First-principles data

ordered W0.25Mo0.75S0.75Se1.25 [P3m1, No. 156] ([0001], [1-100] shear strain component = +3%) was studied in DFT-r2SCAN, where its conduction-band effective mass equals 0.60 m_e.

Within revTPSS, Rb2AgSbO4 [P21/m, No. 11] is found to have a computed E_gap of 1.20 eV.

Within MACE-MPA-0 (machine-learned potential), Hf4O7Te [Pmm2, No. 25] is found to have a lowest zone-center optical phonon frequency (negative if imaginary) of -105.6 cm⁻¹.

Within DFT-PBEsol, tetragonal LaNbO4 ((001) in-plane biaxial strain of +3%) is found to have an a-axis length of 5.534 Å, a c of 11.23 Å, a crystal density of 5.714 g/cm^3, an average distance from each atom to its closest neighbor of 1.975 Å, a shortest La nearest-neighbour distance of 2.474 Å and a longest La bond length in the first coordination shell of 2.572 Å. Measurements on unstrained LaNbO4 (monoclinic, C2/c) find a density of 5.906 g/cm³ (powder, X-ray density, XRD unit cell).